DFT results

At the r2SCAN meta-GGA level, La2PdSn4 [Amm2] shows an interband ε2 (0.5 eV) of 47, an interband ε2 (0.75 eV) of 25, an interband ε2 (1 eV) of 22, an interband ε2 (1.25 eV) of 20, an interband ε2 (1.5 eV) of 23 and an interband ε2 (2 eV) of 20.

According to r2SCAN meta-GGA, tetragonal AlMgPd₂ [No. 123] has an interband ε2 (0.5 eV) of 50, an interband ε2 (0.75 eV) of 35, an interband ε2 (1 eV) of 13, an interband ε2 (1.25 eV) of 5.9, an interband ε2 (1.5 eV) of 3.6 and an interband ε2 (2 eV) of 3.7.

According to r2SCAN meta-GGA, tetragonal InLa₂Sc [No. 123] has an interband ε2 (3 eV) of 10 and an interband ε2 (5 eV) of 5.5.

According to r2SCAN meta-GGA, Y3Cu2Al [P4/mmm] has an interband ε2 (3 eV) of 11 and an interband ε2 (5 eV) of 7.3.

According to r2SCAN meta-GGA, NdMg12 [I4/mmm] has an interband ε2 (0.5 eV) of 91, an interband ε2 (0.75 eV) of 64, an interband ε2 (1 eV) of 51, an interband ε2 (1.25 eV) of 52, an interband ε2 (1.5 eV) of 47 and an interband ε2 (2 eV) of 22.

At the r2SCAN meta-GGA level, rhombohedral Al₆PtSi₄Tb₂ [No. 166] shows an interband ε2 (0.5 eV) of 15, an interband ε2 (0.75 eV) of 17, an interband ε2 (1 eV) of 21, an interband ε2 (1.25 eV) of 18, an interband ε2 (1.5 eV) of 17 and an interband ε2 (2 eV) of 25.

According to r2SCAN meta-GGA, Ti4Mn5Al [P4/mmm] has an interband ε2 (3 eV) of 18 and an interband ε2 (5 eV) of 9.7.

At the r2SCAN meta-GGA level, Sc4GeCSb [Cmcm] shows an interband ε2 (0.5 eV) of 19, an interband ε2 (0.75 eV) of 19, an interband ε2 (1 eV) of 21, an interband ε2 (1.25 eV) of 14, an interband ε2 (1.5 eV) of 13 and an interband ε2 (2 eV) of 15.

According to r2SCAN meta-GGA, hexagonal RhSc₆Te₂ [No. 189] has an interband ε2 (3 eV) of 12 and an interband ε2 (5 eV) of 7.2.

At the r2SCAN meta-GGA level, tetragonal In₅Rh [No. 140] shows an interband ε2 (3 eV) of 20 and an interband ε2 (5 eV) of 5.4.

At the r2SCAN meta-GGA level, tetragonal CuNi₂Zn₅ [No. 139] shows an interband ε2 (3 eV) of 18 and an interband ε2 (5 eV) of 8.5.

At the r2SCAN meta-GGA level, Li4RhIrGa2 [P-4m2] shows an interband ε2 (0.5 eV) of 46, an interband ε2 (0.75 eV) of 47, an interband ε2 (1 eV) of 32, an interband ε2 (1.25 eV) of 20, an interband ε2 (1.5 eV) of 16 and an interband ε2 (2 eV) of 15.

At the r2SCAN meta-GGA level, L21 FeRh₂Sn shows an interband ε2 (0.5 eV) of 46, an interband ε2 (0.75 eV) of 29, an interband ε2 (1 eV) of 27, an interband ε2 (1.25 eV) of 26, an interband ε2 (1.5 eV) of 26 and an interband ε2 (2 eV) of 25.

At the r2SCAN meta-GGA level, Mg2GaGe [P21/m] shows an interband ε2 (3 eV) of 33 and an interband ε2 (5 eV) of 5.7.

According to r2SCAN meta-GGA, ZrGa2 [I41/amd] has an interband ε2 (3 eV) of 18 and an interband ε2 (5 eV) of 12.

At the r2SCAN meta-GGA level, Ti4Zn2CN [P-3m1] shows an interband ε2 (3 eV) of 13 and an interband ε2 (5 eV) of 12.

At the r2SCAN meta-GGA level, tetragonal ErSn₂Zn [No. 129] shows an interband ε2 (3 eV) of 20 and an interband ε2 (5 eV) of 7.1.

According to r2SCAN meta-GGA, cubic Fe₄VZn [No. 216] has an interband ε2 (0.5 eV) of 61, an interband ε2 (0.75 eV) of 77, an interband ε2 (1 eV) of 55, an interband ε2 (1.25 eV) of 47, an interband ε2 (1.5 eV) of 27 and an interband ε2 (2 eV) of 26.

At the r2SCAN meta-GGA level, orthorhombic In₃NO₃ [No. 46] shows an interband ε2 (3 eV) of 1.7 and an interband ε2 (5 eV) of 2.9.

According to r²SCAN+rVV10, La8As3PTe4 [R-3m] has an interband ε2 (3 eV) of 5.7 and an interband ε2 (5 eV) of 8.6.

At the r2SCAN meta-GGA level, Ni8Ir [I4/mmm] shows an interband ε2 (3 eV) of 12 and an interband ε2 (5 eV) of 4.5.

At the r2SCAN meta-GGA level, cubic C₆Mn₂₃ [No. 225] shows an interband ε2 (3 eV) of 18 and an interband ε2 (5 eV) of 10.

At the r2SCAN meta-GGA level, tetragonal Ba₂CuGa₃Sn₄ [No. 115] shows an interband ε2 (3 eV) of 16 and an interband ε2 (5 eV) of 5.8.

At the r²SCAN+rVV10 level, monoclinic AsBa₄Br₂S [No. 10] shows an interband ε2 (3 eV) of 2.0 and an interband ε2 (5 eV) of 3.7.

At the r2SCAN meta-GGA level, cubic FeNi₃Se₄ [No. 215] shows an interband ε2 (0.5 eV) of 33, an interband ε2 (0.75 eV) of 20, an interband ε2 (1 eV) of 14, an interband ε2 (1.25 eV) of 8.0, an interband ε2 (1.5 eV) of 14 and an interband ε2 (2 eV) of 8.0.

At the r2SCAN meta-GGA level, rhombohedral Ca₃LaTl₄ [No. 166] shows an interband ε2 (0.5 eV) of 55, an interband ε2 (0.75 eV) of 26, an interband ε2 (1 eV) of 22, an interband ε2 (1.25 eV) of 24, an interband ε2 (1.5 eV) of 20 and an interband ε2 (2 eV) of 13.

According to r2SCAN meta-GGA, L12 ScAl3 [Pm-3m] has an interband ε2 (3 eV) of 20 and an interband ε2 (5 eV) of 12.

According to r²SCAN+rVV10, monoclinic GeHgSe [No. 12] has an interband ε2 (0.5 eV) of 0.44, an interband ε2 (0.75 eV) of 11, an interband ε2 (1 eV) of 12, an interband ε2 (1.25 eV) of 14, an interband ε2 (1.5 eV) of 13 and an interband ε2 (2 eV) of 9.7.

At the r2SCAN meta-GGA level, tetragonal MoRh₆Sc [No. 123] shows an interband ε2 (3 eV) of 23 and an interband ε2 (5 eV) of 8.8.

According to r2SCAN meta-GGA, tetragonal Mg₃NbPd₄ [No. 123] has an interband ε2 (3 eV) of 10 and an interband ε2 (5 eV) of 6.8.

According to r2SCAN meta-GGA, monoclinic La₂Rh₂Sn₃ [No. 12] has an interband ε2 (3 eV) of 12 and an interband ε2 (5 eV) of 9.7.

According to r2SCAN meta-GGA, AuZn2Ga [P21/m] has an interband ε2 (0.5 eV) of 59, an interband ε2 (0.75 eV) of 60, an interband ε2 (1 eV) of 47, an interband ε2 (1.25 eV) of 37, an interband ε2 (1.5 eV) of 35 and an interband ε2 (2 eV) of 26.